Within PET-MAD-S 1.6 (machine-learned potential), Cu2Al3 [P-3m1, #164] ((0001) in-plane biaxial strain of -1%) is found to have an elastic strain energy of 2.346 meV/atom and an average of the two in-plane principal stresses (tension taken as positive) of -2.594 GPa. Li3Au [Fm-3m] (-3% uniaxial strain along [001]) was studied in PBE, where its mean density of states in a window of roughly ±0.2 eV centred on E_F equals 0.325 states/eV per atom, its ⟨v_F⟩ equals 7.485 10⁵ m/s, its elastic strain energy equals 0.528 meV/atom and its uniaxial normal stress (compression negative) equals -0.398 GPa.